DFT results

AlPS4 (space group P222) / HSE06 / theoretical band gap 3.69 eV